SrCuSn3 in Cmcm; r2SCAN meta-GGA; lightness (L*) 82; a* coordinate in CIELAB color space -1; b* 6; CIELAB chroma C* 6